Calculated properties

GeC3Cl [R32] | r2SCAN meta-GGA | atomic volume 18.3 A^3/atom
tetragonal Ca2Nd2TeSe3 [I4/mmm] | r2SCAN meta-GGA | atomic volume 28.0 A^3/atom
Ti5Ni4CuGaGe4 [R3m] | HSE06 hybrid DFT | atomic volume 14.9 A^3/atom
tetragonal aluminum niobium oxide (AlNb3O8) [P-4m2] | r2SCAN meta-GGA | atomic volume 12.4 A^3/atom
tetragonal cesium potassium iodide (CsKI2) [P4/nmm] | r²SCAN+rVV10 | atomic volume 50.3 A^3/atom
cubic copper beryllium silicide (CuBeSi) [F-43m] | r2SCAN meta-GGA | atomic volume 13.0 A^3/atom
tetragonal Cd2In3AlGe2P8 [P-4] | HSE06 hybrid DFT | atomic volume 23.4 A^3/atom
monoclinic sodium silver copper oxide (NaAgCu2O4) [C2/m] | HSE06 hybrid DFT | atomic volume 12.3 A^3/atom
tetragonal Rb2Sn4TeCl8 [I4/m] | HSEsol | atomic volume 34.1 A^3/atom
monoclinic K2Hf3O6(O2) [C2/m] | HSE06 hybrid DFT | atomic volume 16.9 A^3/atom
triclinic CuAl3SiAs4Te [P1] | r2SCAN meta-GGA | atomic volume 23.0 A^3/atom
Ra2SiO4 [P-3m1] | r2SCAN meta-GGA | atomic volume 18.3 A^3/atom